{"compound": "InAlTe3", "space_group": "Cc", "system": "(010) surface, 12.9 Å film", "method": "DFT (PBEsol)", "calculated E_gap [eV]": 0.8}
{"compound": "Co3Ni5", "space_group": "P2/m", "method": "HSE06 hybrid DFT", "calculated E_gap [eV]": 0.0}
{"compound": "Au8AgZn6", "system": "slab cut parallel to the (0001) plane, ≈11-Å-thick layer with the outermost Au substituted by Pd, indices in the ordered crystal's lattice basis", "method": "HISS", "calculated E_gap [eV]": 0.0}
{"compound": "Cu3Ag3Sn2Sb2", "space_group": "Pm", "method": "optB88-vdW", "calculated E_gap [eV]": 0.0}
{"compound": "InAl2P2As", "space_group": "Cm", "system": "(010) surface, t_film = 8.0 Å", "method": "HSEsol", "calculated E_gap [eV]": 2.0}
{"compound": "GaAlSe3", "space_group": "Cmc21", "system": "2D slab, thickness 1 layer", "method": "DFT-LDA", "calculated E_gap [eV]": 2.0}
{"compound": "Ba6Pd2Zn", "system": "slab cut parallel to the (11-20) plane, ≈8-Å-thick layer with the outermost Ba substituted by La, indices in the ordered crystal's lattice basis", "method": "HSE06 hybrid DFT", "calculated E_gap [eV]": 0.0}
{"compound": "La2OS2", "system": "(010) film, about 8 Å thick (on the ordered crystal's own axes)", "method": "DFT (PBEsol)", "calculated E_gap [eV]": 2.0}
{"compound": "Ni2Se3", "space_group": "R-3c", "system": "(0001) surface, t_film = 10.4 Å", "method": "HSE06 hybrid DFT", "calculated E_gap [eV]": 0.0}
{"compound": "V6Ga2CN", "space_group": "C2/m", "method": "DFT (PBEsol)", "calculated E_gap [eV]": 0.0}
{"compound": "Mg3Y3PtSi2", "space_group": "P-62m", "system": "(10-10) surface, t_film = 6.2 Å", "method": "HSE06 hybrid DFT", "calculated E_gap [eV]": 0.0}
{"compound": "YMnGe", "space_group": "P4/nmm", "system": "(001) surface, t_film = 14.3 Å", "method": "DFT (PBEsol)", "calculated E_gap [eV]": 0.0}